Computed values

* H-passivated Si(111), one H per top Si, reaction Si-H* + HfCl4 → Si-HfCl3* + HCl (ligand exchange on a hydrogen-ended surface), 1.15 nm² simulation cell: r²SCAN+rVV10 Hf-Si bond length of the newly formed bond in the product 2.69 Å